Calculated properties

compound, space group, case, method, remark, result
LaN2, Fm-3m, "(110) surface, 8.1 Å film", DFT (LDA), doubtful: it includes the strain energy of another functional's geometry, γ_surf -2.08 J/m2
ordered SnS0.25Se1.75, "Cm, no. 8", "nanosheet, layer count 1", r²SCAN+D3(BJ), -, energy of cleavage 0.30 J/m2
Cs5CuAs2, R-3m, "(10-10) surface, 8.8 Å film", HSE12s, -, calculated VBM–CBM gap 0.00 eV
(110) NaGaO2 surface, "I-42d, no. 122", t_film = 5.5 Å, DFT-r2SCAN, -, γ_surf 1.25 J/m2
Hf2TiS2Se4, -, "S-site As in a sheet, substituted fraction x = 1/6", r²SCAN+rVV10+SOC, -, calculated E_LUMO − E_HOMO 0.000 eV
(001) RbNaMgO2 surface, "C2/c, no. 15", t_film = 9.3 Å, DFT-r2SCAN, -, ionisation energy 3.62 eV
(100) Rb2NiBr5 surface, "I4mm, no. 107", t_film = 18.6 Å, DFT-PBEsol, -, γ_surf 0.13 J/m2
Ca3InN3, P63/m, "neutral H interstitial, 28-atom cell", r²SCAN+D4, -, total magnetization of the cell 0.938 μ_B; maximum spin magnetic moment on a single atom 0.049 μ_B
Ta2W2S3Se5, "Pm, no. 6", "neutral Se self-interstitial, relative to the pure elements, supercell of 24 atoms", HSE06+D3(BJ), doubtful: it includes the strain energy of another functional's geometry, formation energy E_f 1.52 eV
(010) PdCo3SiGe3 surface, "Cm, no. 8", t_film = 8.9 Å, DFT-r2SCAN, -, calculated VBM–CBM gap 0.00 eV
Ag3Cu, "P4/nmm, no. 129", "Cu-site Au, Au doping level: 12.5%", DFT-r2SCAN, -, mean density of states in a window of roughly ±0.4 eV centred on EF 0.284 states/eV per atom
VGe2, "P6222, no. 180", -, DFT-PBEsol, -, calculated VBM–CBM gap 0.00 eV
HfTiWGe6, P2, -, r²SCAN+SOC, -, mean density of states in a window of roughly ±0.4 eV centred on EF 0.296 states/eV per atom
SrIrIn4, "Pmma, no. 51", "In-site Pb (next to 2 Ir), substituted fraction x = 1/16", rMS-RPBEl, -, mean density of states in a window of roughly ±0.4 eV centred on EF 0.247 states/eV per atom
ordered GaTe0.5Se0.5, "Pnma, no. 62", "nanosheet, layer count 1", PBEsol+D3, -, CBM depth below vacuum 3.89 eV
Y4PtGa12, "Im-3m, no. 229", "Ga-site Ge (9-fold site), substituted fraction x = 1/24", r²SCAN+SOC, doubtful, mean density of states in a window of roughly ±0.4 eV centred on EF 0.273 states/eV per atom